Computed values

Si (silicon), complex of Sb at a substitutional site and a C interstitial, charge -1, Cs symmetry, local vibrational mode: the 2nd highest of 3; PBEsol at r2SCAN's lattice; harmonic vibrational frequency (64-site supercell, single k-point) 817 cm⁻¹
quartz (silica) (space group P3₂21), complex of a C substitutional on Si and a Ge substitutional on Si, charge 0, C1 symmetry, local vibrational mode: the 3rd highest of 5, in a phonon gap; r2SCAN meta-GGA (remark: its lab check passed, but had no case like this); harmonic frequency 963 cm⁻¹; harmonic wavenumber ν̃ with the defect's carbon-12 atom replaced by carbon-13 942 cm⁻¹
4H-silicon carbide (space group P6₃mc), complex of a P substitutional on C and the C self-interstitial, 4H polytype, charge +1, C1 symmetry, local vibrational mode: the highest of 2, mainly a stretch of C-C; HSE06 at r2SCAN's lattice; harmonic frequency 1212 cm⁻¹
hydroxylated (1̄11) surface of monoclinic HfO₂ with 2.3 terminal OH/nm² and 2.3 bridging OH/nm², gain peak (mostly the symmetric C-O stretch of O bonded to C and Hf) in the infrared difference spectrum (after less before, reacting groups only, field normal to the surface, 20 cm-1 line width) of the step OH* + CF3COOH → O2CCF3* + H2O, 1.3 nm² cell; r2SCAN+rVV10 (remark: such values missed their lab check in r2SCAN+rVV10; the product may have lower forms); harmonic vibrational frequency 1462 cm⁻¹
hydroxylated (0001) surface of α-Al₂O₃ at a bridging OH coverage of 15.3 nm⁻², band of the bend of OH bonded to two Al (mixed with the bend of OH bonded to two Al and Mo; the 2nd highest in wavenumber of 4 such; 2 modes per cell) at the reacting site after the step O-H* + MoOCl4 → O-MoOCl3* + HCl, 1.4 nm² cell; DFT (PBEsol) (remark: such values missed their lab check in r2SCAN+rVV10; the product may have lower forms); harmonic band position averaged over modes with intensities as weights 911 cm⁻¹
beta-silicon nitride, complex of a C substitutional on Si and a C substitutional on Si, charge -4, C1 but nearly Cs symmetry, further mode above the host's phonon bands: the only one, largest on an N with 2 Si as neighbours; r2SCAN meta-GGA (remark: the structure may be metastable in r2SCAN; further local modes may be missing); harmonic frequency 1268 cm⁻¹
gaseous WClBr2⁻, quintet, anion of: dibromochlorotungsten; ωB97X-D3(BJ); vibrational wavenumber in the harmonic approximation (mode 1 out of 6, lowest first) 47 cm⁻¹; vibrational wavenumber in the harmonic approximation (mode 2 out of 6, lowest first) 67 cm⁻¹; vibrational wavenumber in the harmonic approximation (mode 3 out of 6, lowest first) 75 cm⁻¹; vibrational wavenumber in the harmonic approximation (mode 4 out of 6, lowest first) 225 cm⁻¹; vibrational wavenumber in the harmonic approximation (mode 5 out of 6, lowest first) 229 cm⁻¹; vibrational wavenumber in the harmonic approximation (mode 6 out of 6, lowest first) 323 cm⁻¹
GaN(101̄0) slab with a single H adsorbed on every top-layer N and a single OH on every top-layer Ga, band of the bend of OH bonded to Ga (6 modes per cell), 1.0 nm² cell; r2SCAN+rVV10; harmonic band position averaged over modes with intensities as weights 946 cm⁻¹; ω_harm (D in place of H) 707 cm⁻¹
gaseous W(O)H2⁻, doublet, anion of: dihydridooxotungsten; ωB97X-D3(BJ) (remark: a ground state's spin is unsure); vibrational wavenumber in the harmonic approximation (mode 1 out of 6, lowest first) 425 cm⁻¹; vibrational wavenumber in the harmonic approximation (mode 2 out of 6, lowest first) 514 cm⁻¹; vibrational wavenumber in the harmonic approximation (mode 3 out of 6, lowest first) 689 cm⁻¹; vibrational wavenumber in the harmonic approximation (mode 4 out of 6, lowest first) 1021 cm⁻¹; vibrational wavenumber in the harmonic approximation (mode 5 out of 6, lowest first) 1710 cm⁻¹; vibrational wavenumber in the harmonic approximation (mode 6 out of 6, lowest first) 1763 cm⁻¹
AlAs (aluminum arsenide), complex of an O substitutional on As and a Si substitutional on Al, charge +1, C3v symmetry, local vibrational mode: the 3rd highest of 5, in a phonon gap; RPBE at r2SCAN's lattice (remark: its lab check passed, but had no case like this); harmonic vibrational frequency (64-site supercell, single k-point) 268 cm⁻¹
InGaZnO₄ (IGZO) (space group P2/m), complex of a Si substitutional on Ga and the O self-interstitial, Ga and Zn ordered in rows, charge +1, C1 but nearly Cs symmetry, local vibrational mode: the 3rd highest of 4; r2SCAN meta-GGA (remark: its lab check passed, but had no case like this); harmonic frequency 793 cm⁻¹; ω_harm (defect ²⁸Si → ³⁰Si) 783 cm⁻¹
AlN(0001) with three NH₂ and one NH₃ per four surface Al atoms (one adsorbate on each), band of the umbrella of NH3 bonded to Al (3 modes per cell), 1.0 nm² cell; rev-vdW-DF2 (remark: the slab has an unscreened polarization field); harmonic band position averaged over modes with intensities as weights 1243 cm⁻¹
beta-Ga2O3 (space group C2/m), interstitial O next to interstitial O, charge -2, Ci symmetry, local vibrational mode: the only one, mainly a stretch of O-O; HSE06 at r2SCAN's lattice (remark: its lab check passed, but had no case like this); harmonic frequency 1124 cm⁻¹
clean Si0.25Ge0.75(001)-2×1, band of the bend of SiH bonded to two Ge and Si (2 modes per cell) at the reacting site after the step SiH4(g) → SiH3* + H* (at the two atoms of one dimer (bare Si and bare Si)), 2.5 nm² cell; rev-vdW-DF2 (remark: the product may have lower forms); harmonic band position averaged over modes with intensities as weights 580 cm⁻¹
gaseous TaI2⁻, triplet, anion of: tantalum diiodide; ωB97X-D3(BJ) (remark: a ground state's spin is unsure); vibrational wavenumber in the harmonic approximation (mode 1 out of 4, lowest first) 34 cm⁻¹; vibrational wavenumber in the harmonic approximation (mode 2 out of 4, lowest first) 37 cm⁻¹; vibrational wavenumber in the harmonic approximation (mode 3 out of 4, lowest first) 149 cm⁻¹; vibrational wavenumber in the harmonic approximation (mode 4 out of 4, lowest first) 212 cm⁻¹
monoclinic ZrO2 (space group P21/c), La on Zr's site next to interstitial H, charge -2, C1 symmetry, local vibrational mode: the 3rd highest of 3; PBEsol at r2SCAN's lattice; harmonic vibrational frequency (72-site supercell, single k-point) 891 cm⁻¹
h-BN (space group P63/mmc), vacancy of B next to interstitial H, at the measured lattice, charge -2, C1 symmetry, local vibrational mode: the only one, mainly a stretch of N-H; r2SCAN meta-GGA (remark: the structure may be metastable in r2SCAN; rough, as the stretch pulls hard on its neighbours); harmonic frequency 2727 cm⁻¹; harmonic vibrational frequency of the deuterated defect (H → D) 2014 cm⁻¹; harmonic LVM frequency for ¹⁵N instead of ¹⁴N at one nitrogen located 1.06 Å from the defect hydrogen 2720 cm⁻¹
bare GaAs(110), band of the Hf-Cl stretch of Cl bonded to Hf (the lower in wavenumber of 2 such; 2 modes per cell) at the reacting site after the step HfCl4 → HfCl3* + Cl*, 1.4 nm² cell; rev-vdW-DF2 (remark: the product may have lower forms); harmonic band position averaged over modes with intensities as weights 355 cm⁻¹